{"compound": "monoclinic Ga2Al2P3Sb", "space_group": "C2", "system": "at 6 GPa", "method": "BEEF-vdW", "remark": "without LO-TO splitting", "highest Γ-point phonon frequency [1/cm]": 468}
{"compound": "hexagonal intermetallic Zr3Ga", "space_group": "P6_3/mmc", "method": "DFT-LDA", "remark": "without LO-TO splitting", "highest Γ-point phonon frequency [1/cm]": 232}
{"compound": "orthorhombic intermetallic W3Zn2CdIn6", "space_group": "Fmmm", "method": "DFT (PBEsol)", "remark": "without LO-TO splitting", "highest Γ-point phonon frequency [1/cm]": 211}
{"compound": "Mg2In", "space_group": "P-62m", "method": "DFT (PBEsol)", "remark": "without LO-TO splitting", "highest Γ-point phonon frequency [1/cm]": 231}
{"compound": "orthorhombic Cu2SiS3", "space_group": "Cmc2_1", "system": "+1.5% biaxial strain in the (010) plane", "method": "DFT (PBEsol)", "remark": "without LO-TO splitting", "highest Γ-point phonon frequency [1/cm]": 531}
{"compound": "Ca4BiTe2Br", "space_group": "I4/mmm", "system": "at 1.5 GPa", "method": "r2SCAN meta-GGA", "remark": "without LO-TO splitting", "highest Γ-point phonon frequency [1/cm]": 191}
{"compound": "L10 NiFe", "space_group": "P4/mmm", "system": "+0.5% biaxial strain in the (110) plane", "method": "EAM (force field)", "remark": "without LO-TO splitting", "highest Γ-point phonon frequency [1/cm]": 497}
{"compound": "tetragonal scandium yttrium aluminum nitride (Sc3YAlN5)", "space_group": "I4mm", "method": "DFT (PBEsol)", "remark": "without LO-TO splitting", "highest Γ-point phonon frequency [1/cm]": 776}